Simulation summary

When a Ti-for-Mo substitution (TiMo) in 2H-moly disulfide is calculated with HSE (remark: less sure for a partly filled d or f shell; this method missed its lab check), the (-/2-) charge transition level above the VBM is 0.83 eV and the (-/2-) charge transition level below the CBM is 0.62 eV.
When the Ti adatom on (101)-oriented D022 Al$_3$Ti with an outermost layer of Al (ideal surface with the energetically preferred termination) is calculated with RPBE (remark: the same calculation in r2SCAN missed its lab check on pure metals' adatoms; its lowest form is Ti on Al's site plus Al adatom; a lower path may exist; uses lower magnetic states in which it wasn't relaxed), the hopping barrier across [010] is 1.57 eV, the Arrhenius activation energy for diffusion (formation + migration) at right angles to [010], stoichiometric material at 300 °C is 2.88 eV and the E$_{saddle}$ (⊥ [010], relative to the unreconstructed defect) is 1.13 eV.
We ran r2SCAN+rVV10 on a single Cl atom adsorbed on Ta(110) (remark: this method missed its lab check on barriers) and found that its adatom migration barrier for hopping in the most favorable direction is 0.390 eV.
We ran harmonic transition-state theory on rev-vdW-DF2 on the reaction Ta(HBr)NBr* → TaNBr* + HBr* on N-terminated ε-TaN(10-11) (remark: this method missed its lab check on barriers) and found that its log10 of the forward rate coefficient in s⁻¹ at 200 °C is 10.2, its log10 of the forward rate coefficient in s⁻¹ at 300 °C is 10.7, its log10 of the forward rate coefficient in s⁻¹ at 400 °C is 11.0 and its log10 k$_b$ (s⁻¹ per site, unit coverages) at 300 °C is 7.6.